- LaAs₅ (space group P2₁/m): r²SCAN energy separation ΔE to the next valence band 0.36 eV
- Li2PbO3 (space group C2/c): r²SCAN energy separation ΔE to the next valence band 0.00 eV
- Pr₂MgPtO₆ (space group P2₁/c): r²SCAN energy separation ΔE to the next valence band 0.00 eV
- KPbIF₂ (space group Cmcm): r²SCAN energy separation ΔE to the next valence band 0.00 eV
- CsRbAuH3 (space group P63/mmc): r²SCAN energy separation ΔE to the next valence band 0.24 eV
- Cs₂RbYF₆ (space group P1̄): r²SCAN energy separation ΔE to the next valence band 0.00 eV
- C₇H₈S₃ (space group P2₁2₁2₁): r2SCAN+rVV10 energy separation ΔE to the next valence band 0.00 eV
- K₂MgSi₄O₁₀ (space group P1̄): r²SCAN energy separation ΔE to the next valence band 0.05 eV
- Cu2BeSnS4 (space group I-42m): r²SCAN energy separation ΔE to the next valence band 0.00 eV
- BaSnPoO₆ (space group P312): r²SCAN energy separation ΔE to the next valence band 0.00 eV
- (H3O)(HF)F (space group P21/c): r2SCAN+rVV10 energy separation ΔE to the next valence band 0.00 eV
- C₁₂H₁₄Cl₂N₆O₄ (space group P1̄): r2SCAN+rVV10 energy separation ΔE to the next valence band 0.00 eV
- Cs₃ZnBr₅ (space group I4/mcm): r2SCAN+rVV10 energy separation ΔE to the next valence band 0.00 eV
- CsLa(CO3)2 (space group C2/c): r²SCAN energy separation ΔE to the next valence band 0.08 eV
- Na5TbW4O16 (space group I41/a): r²SCAN energy separation ΔE to the next valence band 0.00 eV
- Cs2Rb2ZnP2 (space group R-3m): r2SCAN+rVV10 energy separation ΔE to the next valence band 0.28 eV
- K₂Pb₂Te₂S (space group C2/m): r2SCAN+rVV10 energy separation ΔE to the next valence band 0.98 eV
- SiH₄Se (space group Amm2): r2SCAN+rVV10 energy separation ΔE to the next valence band 1.35 eV
- Sc₂S₃ (space group P1̄): r²SCAN energy separation ΔE to the next valence band 0.00 eV
- NaTl3Zn2F8 (space group P-3m1): r²SCAN energy separation ΔE to the next valence band 0.00 eV
- SrAgSBr (space group R3̄m): r2SCAN+rVV10 energy separation ΔE to the next valence band 0.00 eV
- Ba₂Bi₂Si₄O₁₃ (space group C2/c): r²SCAN energy separation ΔE to the next valence band 0.00 eV
- ZnIr₂Te₄ (space group Fd3̄m): r2SCAN+rVV10 energy separation ΔE to the next valence band 0.00 eV
- PbMg(BO₃)₂ (space group R3̄): r²SCAN energy separation ΔE to the next valence band 0.01 eV